compound & system & functional & remark & result \\
\hline
SiO$_2$-on-silicon system with (001) substrate orientation & Si atom (bonded to 1 H at 1.48 Å and 3 Si at 2.31 to 2.35 Å; bonded to the added H; 2.0 Å into the Si from the interface) at N on Si's site with added H (charge 0; 3.5 Å into the Si from the interface) in a stack & PBEsol ΔSCF on HSE06 geometries & atoms' shifts narrowly missed their lab check; one small model of the interface; the frozen core made Si's shifts 12% too large in test molecules & defect-induced shift in the Si 2p binding energy of the same atom -0.18 eV; initial-state part of the defect-induced Si 2p BE shift (same atom, with vs. without the defect) -0.41 eV; Si 2p chemical shift due to final-state effects, relative to the same atom in the defect-free system 0.23 eV \\
diamond cubic silicon & interstitial W atom, charge 0, atom: Si with 4 Si at 2.33 to 2.40 Å and 1 W at 2.43 Å, 2.4 Å from the defect & PBEsol ΔSCF on r²SCAN geometries & such values missed their lab check; one k-point can split like atoms by about 0.3 eV; the frozen core may make Si's shifts 10 to 20% too large & Si 2p XPS chemical shift relative to the defect-free host 0.28 eV \\